Calculated properties

| Crystal | Space group | System | Theory | Remark | E_vac − EF [eV] | experimental value |
|---|---|---|---|---|---|---|
| SrCd | - | (110) thin film, ~11 Å thick, outermost Sr replaced by La | optB88-vdW | - | 3.4 | - |
| fcc Ag | - | (001) slab, slab thickness = 8.0 Å | PBEsol | - | 4.4 | work function = 4.64 eV (fcc, single crystal, (001) face) |
| ZrTaSe4 | - | sheet | LDA | - | 5.2 | - |
| CuPt-type GaAs0.5Sb0.5 | - | (11-20) slab, slab thickness = 6.2 Å | PBEsol | - | 4.8 | - |
| HfNi2Sb | P63/mmc | (10-10) surface, 3.6 Å film | r2SCAN | - | 3.7 | - |
| Sb | - | (0001) thin film, ~15 Å thick, outermost Sb replaced by Sn | LDA | doubtful | 4.8 | - |
| fcc NiH | - | (001) slab, slab thickness = 9.3 Å | PBE | - | 4.8 | - |
| trigonal Te | P3121 | (10-11) surface, 9.6 Å film | PBE | - | 4.4 | Te (hexagonal, P3121): work function = 4.95 eV |
| FeCoNi2 | Pmmm | (110) slab, slab thickness = 4.0 Å | LDA | - | 5.1 | - |
| TiW | Cmmm | (100) surface, 7.9 Å film | r2SCAN | - | 3.8 | - |
| PdInSn | P3m1 | (11-20) slab, slab thickness = 5.1 Å | revPBE | - | 4.1 | - |
| NbMn | R-3m | (10-10) surface, 5.2 Å film | LDA | doubtful | 4.2 | - |
| YB4 | P4/mbm | (100) slab, slab thickness = 14.2 Å | PBE | - | 3.7 | YB4 (phase not stated): work function = 3.45 eV (1890 K, effective work function, approximate, thermionic emission) |
| LaCd | - | (110) film, about 11 Å thick, with Hg for the outermost Cd | PBEsol | - | 3.0 | - |
| LiAuSn | P63/mmc | (10-10) surface, 4.1 Å film | PBE | - | 4.0 | - |
| Co | Fm-3m | (111) surface, 10.0 Å film | PBEsol | - | 5.2 | Co (fcc, Fm-3m): work function = 5 eV |
| CoPd | Pmmn | (100) surface, 4.0 Å film | optB88-vdW | - | 4.5 | - |
| Ti | P6/mmm | (10-10) surface, 18.5 Å film | PBEsol | - | 3.5 | Ti (P63/mmc): work function = 4.1 eV (photoelectric) |
| MgCu2O3 | Pmmn | (010) slab, slab thickness = 9.5 Å | PBE | - | 5.5 | - |
| ordered Sn0.5Ge0.5O2 | - | (100) thin film, ~10 Å slab cut parallel to {110} of the tetragonal parent structure, with S occupying the outermost O sites | PBEsol | - | 5.9 | - |
| HfZr2N3 | Immm | (010) surface, 9.1 Å film | PBEsol | - | 2.2 | - |
| SrPtZnGa | R3m | (11-20) surface, 4.4 Å film | PBEsol | - | 2.9 | - |
| Hf4PtCd | - | (100) thin film, ~12 Å slab cut parallel to {001} of the tetragonal parent structure, with Zr occupying the outermost Hf sites | r2SCAN | - | 4.0 | - |
| Ti2Mo2CN | I-4m2 | (100) slab, slab thickness = 4.2 Å | r2SCAN+rVV10 | - | 4.0 | - |